compound; space group; system; method; result
orthorhombic Y2TaP3O; Immm; -; DFT-HSE06; Debye temperature from elastic constants 394.1 K
chalcopyrite CuAlS2; -; +4.5% shear strain between [100] and [001]; DFT-HSE06; "mean nearest-neighbor separation 2.271 Å; shortest bond length from S to its first coordination sphere 2.248 Å; longest S bond length in the first coordination shell 2.333 Å"
orthorhombic Zn2SnGeAs4; Aem2; -; DFT-r2SCAN; formation energy -0.22 eV atom⁻¹
trigonal Ga3AlSe3S; P3m1; +0.75% biaxial strain in the (0001) plane; HSE06+D3; "cell length a 3.737 Å; mass density 4.260 g/cm^3; mean nearest-neighbor separation 2.429 Å; shortest bond length from Ga to its first coordination sphere 2.374 Å; longest Ga bond length in the first coordination shell 2.503 Å; (0001) out-of-plane strain -0.081 %"
cubic AuPbAs; P213; -; WC; volume 24.0 Å³/atom
Pb2GeS3; Amm2; on the lattice of Pb2SnS3; DFT-HSE06; calculated VBM–CBM gap 1.66 eV
orthorhombic NbTa2Ge2Si4; Fmm2; -; r2SCAN+SOC; calculated VBM–CBM gap 0.00 eV
BeCd6S7; R3; -; DFT-r2SCAN; "mass density 4.593 g/cm^3; mean nearest-neighbor separation 2.394 Å; cell length a 10.70 Å; cell parameter along the c axis 9.938 Å; average S-site bond length (first coordination sphere) 2.437 Å"
tetragonal Fe3Pt12Al; P4/mmm; +1.5% biaxial strain in the (001) plane; DFT-PBEsol; volume 14.6 Å³/atom
monoclinic Fe3CoPd2; C2/m; -; DFT-r2SCAN; minimum optical phonon frequency ω_min at the Γ point (imaginary modes negative) 75.51 1/cm
triclinic C26H18Se2; P-1; -; r2SCAN+D3(BJ); minimum optical phonon frequency ω_min at the Γ point (imaginary modes negative) 26.76 1/cm
LuYTl6; P4/mmm; +4.5% shear strain between [100] and [001]; DFT-PBEsol; "density of states within about 0.2 eV of the Fermi energy 0.437 states/eV per atom; elastic strain energy 4.815 meV/atom; shear stress component 1.306 GPa"
orthorhombic CoPt2Cu2Al; Fmm2; at 12 GPa; DFT-PBEsol; "density of states within about 0.2 eV of the Fermi energy 0.778 states/eV per atom; spin polarisation of the electronic states near the Fermi level -26.24 %; highest spin moment of any atom 0.964 μB"
hexagonal CaAg2Ga3; P6/mmm; on the lattice of SrAg2Ga3; DFT (LDA); density of states within about 0.2 eV of the Fermi energy 0.308 states/eV per atom
orthorhombic Hf2NbSn; Cmcm; -; DFT-r2SCAN; Debye temperature from elastic constants 264.0 K
orthorhombic Co2Zn2GaSn; Amm2; -; DFT-r2SCAN; volume 15.6 Å³/atom
trigonal Sn2PtTe6; P-3m1; -; BEEF-vdW; bulk elastic modulus 27 GPa
HfNb3Pt8; Immm; -; DFT-r2SCAN; volume 16.5 Å³/atom
CrV3P4; Pm; -; DFT-PBEsol; density of states within about 0.2 eV of the Fermi energy 0.563 states/eV per atom
hexagonal SrRh6Sn3As; P-6m2; -; PET-OMAD-S (machine-learned potential); "elastic modulus C44 80.78 GPa; Poisson's ratio νH in the Hill approximation 0.314; longitudinal wave velocity of the polycrystalline aggregate 4.920 km s⁻¹; shear sound speed (polycrystalline) 2.563 km s⁻¹; Debye temperature from elastic constants 329.5 K"
V2NbCu3; P4/mmm; -; HSEsol; bulk elastic modulus 184 GPa
Hg2CrAl3O8; R-3m; -; PBEsol+U; calculated VBM–CBM gap 1.33 eV
tetragonal Ni5CdAs; P4/mmm; -; DFT-PBEsol; "spectral reflectance at 589 nm 61.00 %; refractive index n (λ = 589 nm) 2.293; extinction coefficient at 589 nm 3.560; refractive index n (λ = 193 nm) 1.457; extinction coefficient at 193 nm 1.867"
cubic K3WO4F; P-43m; -; MS2; calculated smallest valence-to-conduction band gap at the same k-point 4.865 eV